NaLiSiB3 in P-3m1 by r²SCAN+rVV10 => D_calc 1.81 g/cm3, energy relative to competing phases 115 meV/atom, cohesive energy per atom 4.48 eV atom⁻¹
Si2AsH4 in Fddd by r2SCAN => D_calc 1.03 g/cm3, energy relative to competing phases 28 meV/atom, cohesive energy per atom 3.09 eV atom⁻¹
K2CuVSe4 in Fddd by r²SCAN+rVV10 => D_calc 3.95 g/cm3, energy relative to competing phases -17 meV/atom, cohesive energy per atom 3.76 eV atom⁻¹
Cs2Cu4Te3S12 in R3 by r²SCAN+rVV10 => D_calc 3.50 g/cm3, energy relative to competing phases 151 meV/atom, cohesive energy per atom 3.20 eV atom⁻¹
Bi2MoO6 in Pca21 by r2SCAN => D_calc 8.07 g/cm3, energy relative to competing phases -18 meV/atom, cohesive energy per atom 4.77 eV atom⁻¹; vs observed: density = 8.26 g/cm³ (γ, koechlinite, pycnometry)
Mg20Sb13 in P-1 by r²SCAN+rVV10 => D_calc 3.57 g/cm3, energy relative to competing phases 110 meV/atom, cohesive energy per atom 2.58 eV atom⁻¹
NdTaO4 in P21/c by PBE0 => D_calc 8.15 g/cm3
LiSc2(SH)S3 in Pm by r2SCAN => D_calc 2.38 g/cm3, energy relative to competing phases 51 meV/atom, cohesive energy per atom 4.64 eV atom⁻¹
Mg7TiO9 in P312 by HSE06 => D_calc 3.65 g/cm3
GdAlO3 perovskite in Pnma by r2SCAN => D_calc 7.44 g/cm3, energy relative to competing phases -19 meV/atom, cohesive energy per atom 6.81 eV atom⁻¹; vs observed: density = 7.44 g/cm³ (perovskite)
Mg2SnSiN4 in Pc by r²SCAN+rVV10 => D_calc 4.31 g/cm3, energy relative to competing phases 15 meV/atom, cohesive energy per atom 4.86 eV atom⁻¹
RbZr2S4 in P2_1/m by r2SCAN => D_calc 3.46 g/cm3, energy relative to competing phases -30 meV/atom, cohesive energy per atom 5.28 eV atom⁻¹, density of states at the Fermi level 0.37 per eV per atom
NaGdI4 in P2/m by r2SCAN => D_calc 4.50 g/cm3, energy relative to competing phases 13 meV/atom, cohesive energy per atom 3.25 eV atom⁻¹
Bi2Ge3Te6 in R-3m by r²SCAN+rVV10 => D_calc 7.01 g/cm3, energy relative to competing phases 43 meV/atom, cohesive energy per atom 3.07 eV atom⁻¹; vs observed: density = 7.111 g/cm³ (trigonal, calculated from lattice parameters)
CdSnSe2 in Cmc2_1 by r2SCAN => D_calc 5.34 g/cm3, energy relative to competing phases 60 meV/atom, cohesive energy per atom 2.90 eV atom⁻¹
B1 ZnO by r2SCAN => D_calc 6.96 g/cm3, energy relative to competing phases 103 meV/atom, cohesive energy per atom 3.69 eV atom⁻¹; vs observed: density = 6.91 g/cm³ (rock salt); ZnO (P63mc): cohesive energy = 3.78 eV per atom (heats of formation)
Hf3TiO2N4 in Ibca by r2SCAN => D_calc 9.21 g/cm3, energy relative to competing phases 83 meV/atom, cohesive energy per atom 7.21 eV atom⁻¹
Cs2CuTaSe4 in P1 by r²SCAN+rVV10 => D_calc 5.08 g/cm3, energy relative to competing phases 52 meV/atom, cohesive energy per atom 4.21 eV atom⁻¹
YSc3Zr10O26 in P-1 by r²SCAN+rVV10 => D_calc 5.59 g/cm3, energy relative to competing phases 35 meV/atom, cohesive energy per atom 7.57 eV atom⁻¹
Pt2GaP in Pmn21 by r2SCAN => D_calc 13.01 g/cm3, energy relative to competing phases 138 meV/atom, cohesive energy per atom 4.95 eV atom⁻¹, density of states at the Fermi level 0.25 per eV per atom
RhPd3Si2 in Pn-3m by r2SCAN => D_calc 8.86 g/cm3, energy relative to competing phases -5 meV/atom, cohesive energy per atom 5.24 eV atom⁻¹, density of states at the Fermi level 0.18 per eV per atom
HfSnO4 in P2_12_12 by r2SCAN => D_calc 8.29 g/cm3, energy relative to competing phases 37 meV/atom, cohesive energy per atom 6.30 eV atom⁻¹
Ti4TaC2N3 in Immm by r2SCAN => D_calc 7.31 g/cm3, energy relative to competing phases 29 meV/atom, cohesive energy per atom 7.12 eV atom⁻¹, density of states at the Fermi level 0.38 per eV per atom
Ga2AlF7 in Cmcm by r²SCAN+rVV10 => D_calc 4.32 g/cm3, energy relative to competing phases 239 meV/atom, cohesive energy per atom 4.50 eV atom⁻¹
Ba3Nb2O6N in I4/mmm by r2SCAN => D_calc 6.46 g/cm3, cohesive energy per atom 6.24 eV atom⁻¹, density of states at the Fermi level 0.18 per eV per atom
Tl3InZr2O10 in Pmn2_1 by r2SCAN => D_calc 8.14 g/cm3, energy relative to competing phases 81 meV/atom, cohesive energy per atom 5.01 eV atom⁻¹
CoCu4Ge in P2_1/m by r2SCAN => D_calc 9.05 g/cm3, energy relative to competing phases 94 meV/atom, cohesive energy per atom 3.97 eV atom⁻¹, density of states at the Fermi level 0.40 per eV per atom
CdIn4As4S in R3m by r²SCAN+rVV10 => D_calc 5.44 g/cm3, energy relative to competing phases 13 meV/atom, cohesive energy per atom 3.16 eV atom⁻¹
Mn2Co3Pd7 in P-3m1 by r2SCAN => D_calc 10.13 g/cm3, energy relative to competing phases 107 meV/atom, cohesive energy per atom 4.25 eV atom⁻¹, density of states at the Fermi level 0.63 per eV per atom
PtCOI2 in C2/c by r²SCAN+rVV10 => D_calc 5.59 g/cm3, energy relative to competing phases 115 meV/atom, cohesive energy per atom 4.30 eV atom⁻¹
Ba3MgAu5 in Pmmn by r2SCAN => D_calc 9.06 g/cm3, energy relative to competing phases 6 meV/atom, cohesive energy per atom 3.54 eV atom⁻¹, density of states at the Fermi level 0.50 per eV per atom
MgAl2SiN4 in P2_1 by r²SCAN+rVV10 => D_calc 3.22 g/cm3, energy relative to competing phases 24 meV/atom, cohesive energy per atom 5.69 eV atom⁻¹